When InSc4BN6 in #156 is calculated with DFT-PBEsol, the formation enthalpy is -1.10 eV per atom.
We ran DFT (LDA) on In8Se7S in Pm and found that its formation enthalpy is -0.51 eV per atom.
We ran DFT-PBE on Fe3AlH in Pm-3m (spins ferromagnetic) (remark: doubtful: it includes the strain energy of another functional's geometry) and found that its formation enthalpy is -0.15 eV per atom.
We ran DFT-PBE on RbBiTe2 in P63/mmc (remark: doubtful: it includes the strain energy of another functional's geometry) and found that its formation enthalpy is -0.60 eV per atom.
When lanthanum scandium aluminum nitride (LaSc2AlN4) in #119 is calculated with PET-MAD-S 1.6 (machine-learned potential), the formation enthalpy is -1.44 eV per atom.
We ran DFT (LDA) on Ni2Al in P-3m1 (remark: doubtful: it includes the strain energy of another functional's geometry) and found that its formation enthalpy is -0.54 eV per atom.
When scandium orthoaluminate in #140 is calculated with DFT-PBE (remark: doubtful: it includes the strain energy of another functional's geometry), the formation enthalpy is -3.02 eV per atom.
When Hf2ZrCN2 in C2 (C2 order) is calculated with DFT-PBEsol, the formation enthalpy is -1.70 eV per atom.